| formula | symmetry | case | theory | remark | total energy with respect to the Cm-ordered phase [meV atom⁻¹] |
|---|---|---|---|---|---|
| ordered HgS₀.₅Se₀.₅ | Pmc2₁, no. 26 | - | revPBE | doubtful: it includes the strain energy of another functional's geometry | -2.019 |
| YScN₂ | C2/m, no. 12 | - | DFT-PBE | - | -3.477 |
| Ge2BiSbTe5 | P1 | P1 order with 56% unlike pairs | DFT-HSE06 | doubtful: it includes the strain energy of another functional's geometry | -2.418 |
| TaVMoO₈ | P1, no. 1 | P1 ordering, 100% unlike pairs | PBE0 | doubtful: it includes the strain energy of another functional's geometry | 1.428 |
| CdTaVO₆ | P1̄, no. 2 | P1̄ ordering, 67% unlike pairs | DFT-r2SCAN | doubtful: it includes the strain energy of another functional's geometry | -8.236 |
| Ga4PAs2Sb | P1 | P1 order with 60% unlike pairs | PET-OMat-S (machine-learned potential) | - | -0.105 |
| ordered ZnTe₀.₇₅S₀.₂₅ | Cc, no. 9 | P1 ordering, 42% unlike pairs | LAK | doubtful: it includes the strain energy of another functional's geometry | -3.860 |
| SnC8Si | P1 | P1 order with 60% unlike pairs | DFT-PBEsol | - | 24.55 |